Compound & Symmetry & Method & Remark & Result \\
\hline
Sn2TiSiO8 & #6 & PBE & - & mean distance from Si to its 6 nearest neighbours 1.867 Å; mean distance from Ti to its 6 nearest neighbours 1.988 Å \\
HfSi2GeO8 & P-1 & PBE & - & mean distance from Si to its 6 nearest neighbours 1.835 Å \\
HfSnSi2O8 & #8 & PBE & - & mean distance from Si to its 6 nearest neighbours 1.827 Å \\
HfSi3O8 & #71 & r²SCAN & - & mean distance from Si to its 6 nearest neighbours 1.821 Å \\
HfMn3Fe3Si5Ge & #1 & PBEsol & not the ground state & mean distance from Si to its 6 nearest neighbours 2.448 Å \\
PtPdCo2SiGe3 & #6 & PBE & - & mean distance from Si to its 6 nearest neighbours 2.469 Å; mean distance from Ge to its 6 nearest neighbours 2.490 Å \\
ordered Sn0.5Si0.125Ge0.375O2 & #71 & PBEsol & - & mean distance from Si to its 6 nearest neighbours 1.836 Å \\
TiSi3O8 & C222 & PBEsol & - & mean distance from Si to its 6 nearest neighbours 1.796 Å \\